Within r2SCAN meta-GGA, BiCuOS in C222_1, No. 20 is found to have an average net Bader charge per Bi atom of 1.80 e, an average net Bader charge per Cu atom of 0.36 e, an average net Bader charge per O atom of -1.23 e and an average net Bader charge per S atom of -0.93 e.
Within r2SCAN+rVV10, BaLaGaSe4 in P2_1/m, No. 11 is found to have an average net Bader charge per Ba atom of 1.50 e, an average net Bader charge per La atom of 1.87 e, an average net Bader charge per Ga atom of 1.03 e and an average net Bader charge per Se atom of -1.10 e.
La2RuAgN in P4/mmm, No. 123 was studied in r2SCAN meta-GGA, where its average net Bader charge per La atom equals 1.49 e, its average net Bader charge per Ru atom equals -0.40 e, its average net Bader charge per Ag atom equals -1.09 e and its average net Bader charge per N atom equals -1.48 e.
Within r2SCAN meta-GGA, CuMg7O8 in P4/mmm, No. 123 is found to have an average net Bader charge per Cu atom of 1.10 e, an average net Bader charge per Mg atom of 1.74 e and an average net Bader charge per O atom of -1.66 e.
V2Te3 in C2/m, No. 12 was studied in r2SCAN+rVV10, where its average net Bader charge per V atom equals 1.10 e and its average net Bader charge per Te atom equals -0.73 e.
TiOS in P2_1/m, No. 11 was studied in r2SCAN+rVV10, where its average net Bader charge per Ti atom equals 2.10 e, its average net Bader charge per O atom equals -1.17 e and its average net Bader charge per S atom equals -0.93 e.
Within r2SCAN+rVV10, C12H19BiN2O4S in Pc, No. 7 is found to have an average net Bader charge per N atom of -1.10 e, an average net Bader charge per H atom of 0.05 e, an average net Bader charge per Bi atom of 1.65 e, an average net Bader charge per C atom of 0.10 e, an average net Bader charge per O atom of -1.41 e and an average net Bader charge per S atom of 4.02 e.
Ba4Pt2Au5 in P2/m, No. 10 was studied in r2SCAN meta-GGA, where its average net Bader charge per Ba atom equals 1.35 e, its average net Bader charge per Pt atom equals -0.91 e and its average net Bader charge per Au atom equals -0.72 e.